Calculations on Cd2OSe(110) (I-42d, tetragonal) (5.9 Å film) with r2SCAN+D4 yield an EA of 4.3 eV.
Calculations on a neutral germanium-site vacancy (8-fold site) in ZrSi2-type HfGe2 (30-atom cell, Hf-rich) with PET-OMAD-S (machine-learned potential) yield a defect formation energy of 0.3 eV.
With HSE06 hybrid DFT, we obtain for N substituting for O in CaRh3O4 (Pm-3n) (1 in 16) a substitution energy of 2.3 eV.
With GGA-PBEsol, we obtain for Cd substituting for Li (site 1 of 2) in Li2MgMnF6 (R3) (1 in 8) a substitution energy of 4.9 eV.
With sX-LDA, we obtain for the magnesium palladium platinum boride Mg2Pd2Pt4B (I4/mmm, tetragonal) an average DOS within approximately ±0.4 eV of the Fermi level of 0.200 states/eV per atom.
Calculations on a substitutional niobium impurity at the titanium site in strontium titanium aluminum oxide Sr3Ti2AlO9 (P-3m1, trigonal) (1 in 6) with r2SCAN meta-GGA yield an a of 5.488 angstrom, a unit-cell parameter c of 6.726 angstrom, a mean distance between the dopant and its 6 nearest neighbours of 1.971 angstrom and a change in average atomic volume of 0.835 %.
Calculations on neutral nitrogen at an interstitial site in intermetallic Ca3Cu4 (R-3, rhombohedral) (28-atom cell) with HSE03 yield an average DOS within approximately ±0.4 eV of the Fermi level of 0.375 states/eV per atom.
With r2SCAN+D3(BJ), we obtain for an ultrathin sheet of alpha-ZrNCl (Pmmn, orthorhombic) (3 layers) an IP of 6.8 eV.
With MS-B86bl, we obtain for a neutral Ba vacancy (site 2 of 2) in Ba3ZrTi2O9 (Amm2) (30-atom cell, from the pure elements) (remark: doubtful: it includes the strain energy of another functional's geometry) a defect formation energy of 8.9 eV.
With DD-PBE0, we obtain for a neutral phosphorus-on-gallium antisite defect in GaPOS3 (P1, triclinic) (36-atom cell) a theoretical widest gap in the density of states around EF of 3.523 eV and a theoretical ε(lowest unoccupied) − ε(highest occupied) of 3.523 eV.
Calculations on a neutral calcium-site vacancy in intermetallic CaAuAl (P31m, trigonal) (27-atom cell) with DFT-LDA yield an average DOS within approximately ±0.4 eV of the Fermi level of 0.524 states/eV per atom.
Calculations on a (110)-oriented surface of cadmium tin antimonide CdSnSb2 (I-42d, tetragonal) (18.4 Å film) with SCAN+rVV10 yield an EA of 4.5 eV.
With HSE06 hybrid DFT, we obtain for a neutral tin-on-calcium antisite defect (8-fold site) in calcium tin sulfide Ca2SnS4 (Ama2, orthorhombic) (28-atom cell) an average nearest-neighbor outward relaxation at the defect site of 0.040 angstrom and a maximum change in position of a host atom of 0.253 angstrom.
Calculations on a (110)-oriented surface of tungsten molybdenum nitride W3MoN4 (Pmn21, orthorhombic) (8.1 Å film) with HISS yield a work function Φ of 3.9 eV.
With HSE06 hybrid DFT, we obtain for a substitutional lanthanum impurity at the calcium site in intermetallic BaSrCa2Pt (P2/m, monoclinic) (1 in 12) an average DOS within approximately ±0.4 eV of the Fermi level of 0.672 states/eV per atom.
With PBEsol+SOC, we obtain for a (11-20)-oriented surface of neodymium aluminum hydride NdAlH6 (R-3m, rhombohedral) (15.7 Å film) (remark: doubtful) a magnetization M of 0.4 Bohr magnetons per atom.
Calculations on YMo3WCu3O12 (R-3, rhombohedral) with HSE06 hybrid DFT yield a mixing enthalpy with respect to Im-3 YW4Cu3O12 and Im-3 YMo4Cu3O12 of -35.18 meV atom⁻¹.
Calculations on a substitutional zinc impurity at the indium site in CaInB2O6 (R-3, rhombohedral) (1 in 4) with r2SCAN meta-GGA yield an average DOS within approximately ±0.4 eV of the Fermi level of 0.469 states/eV per atom.
Calculations on the rubidium fluoride RbF2 (I4/mmm, tetragonal) with r2SCAN+SOC yield an average volume per atom of 19 Å³ per atom.
Calculations on a substitutional gallium impurity at the silicon site (site 2 of 2) in W2TiSi2C5 (P3m1, trigonal) (1 in 8) with r2SCAN meta-GGA yield an average DOS within approximately ±0.4 eV of the Fermi level of 0.354 states/eV per atom.
Calculations on a substitutional germanium impurity at the arsenic site in manganese palladium arsenide MnPd5As (P4/mmm, tetragonal) (1 in 4) with HISS yield an average DOS within approximately ±0.4 eV of the Fermi level of 0.228 states/eV per atom, a spin polarization near EF of 13.07 %, a total spin moment per cell of 18.81 μ_B and a maximum local spin moment of 4.610 μ_B.
Calculations on Nb substituting for Ru in FeSi-type RuSi (P213) (1 in 16) with r2SCAN meta-GGA yield an a of 4.722 angstrom, a mean distance between the dopant and its 13 nearest neighbours of 2.737 angstrom and a change in average atomic volume of 1.077 %.
With rVV10, we obtain for a neutral hafnium-site vacancy in hafnium vanadium tin sulfide Hf2VSnS8 (P2/m, monoclinic) (36-atom cell) (remark: doubtful: the moment doesn't fit the electron count, so bands are partly filled on this k-mesh) an average DOS within approximately ±0.4 eV of the Fermi level of 0.326 states/eV per atom, a spin polarization near EF of -9.79 %, a total spin moment per cell of 0.839 μ_B and a maximum local spin moment of 0.173 μ_B.
With r2SCAN meta-GGA, we obtain for a substitutional silver impurity at the rhodium site in intermetallic ScHfIrRh (F-43m, cubic) (1 in 8) an a of 6.492 angstrom, a mean distance between the dopant and its 8 nearest neighbours of 2.848 angstrom and a change in average atomic volume of 0.834 %.